Computed values

Q: What does HSE06 give for a C atom occupying a Ga lattice site (CGa) in zincblende gallium antimonide?
A: The distance from the C atom to its nearest neighbour, Sb (charge +1) is 2.31 Å and the displacement of the C atom from the lattice site (charge +1) is 0.04 Å.